Computed values

Task: estimate the r2SCAN-D4//ωB97X-D3(BJ) result for the reactant complex of the gas-phase protolysis In(CH3)3 + CH3CH2OH → In(CH3CH2O)(CH3)2 + CH4 (singlet) (remark: not checked against measurements).
Answer: enthalpy minus the summed enthalpies of the isolated reactants, all at 298 K -50.5 kJ/mol

Q: What does r2SCAN-D4//ωB97X-D3(BJ) give for the reactant complex of the gas-phase protolysis MoO2(acac)2 + H2O2 → MoO2(acac)(OOH) + Hacac (singlet; Hacac: acetylacetone (enol), acac: acetylacetonate) (remark: not checked against measurements)?
A: The enthalpy minus the summed enthalpies of the isolated reactants, all at 298 K is -45.1 kJ/mol.

Task: estimate the r2SCAN-D4//ωB97X-D3(BJ) result for the product complex of the gas-phase protolysis MnCp2 + HCOOH → Mn(HCOO)Cp + CpH (sextet) (remark: not checked against measurements; a ground state's spin is unsure).
Answer: enthalpy minus the summed enthalpies of the isolated reactants, all at 298 K -76.4 kJ/mol

Q: What does r2SCAN-D4//ωB97X-D3(BJ) give for the reactant complex of the gas-phase protolysis MoOF4 + CH3CH(CH3)OH → MoO(CH3CH(CH3)O)F3 + HF (singlet state) (remark: not checked against measurements)?
A: The enthalpy minus the summed enthalpies of the isolated reactants, all at 298 K is -79.1 kJ/mol.

Task: estimate the PBE0-D3(BJ)//ωB97X-D3(BJ) result for the product complex for the gas-phase abstraction reaction Al(CH3)3 + O → Al(CH2)(CH3)2 + OH (multiplicity = 3) (remark: not checked against measurements).
Answer: enthalpy minus the summed enthalpies of the isolated reactants, all at 298 K -231.8 kJ/mol

Q: What does PW6B95-D3(BJ)//ωB97X-D3(BJ) give for the reactant complex of the gas-phase ligand exchange InCl3 + BBr3 → InBrCl2 + BBr2Cl (singlet) (remark: not checked against measurements)?
A: The enthalpy minus the summed enthalpies of the isolated reactants, all at 298 K is -30.9 kJ/mol.

Q: What does ωB97M-V//ωB97X-D3(BJ) give for the product complex (PC) for the ligand exchange RhCl3(g) + In(CH3)3(g) → Rh(CH3)Cl2(g) + In(CH3)2Cl(g) (singlet state) (remark: not checked against measurements; a ground state's spin is unsure)?
A: The enthalpy minus the summed enthalpies of the isolated reactants, all at 298 K is -308.9 kJ/mol.

Task: estimate the PW6B95-D3(BJ)//ωB97X-D3(BJ) result for the exit-channel complex of the protolysis RhCl3(g) + HBr(g) → RhBrCl2(g) + HCl(g) (singlet state) (remark: not checked against measurements; a ground state's spin is unsure).
Answer: enthalpy minus the summed enthalpies of the isolated reactants, all at 298 K -72.3 kJ/mol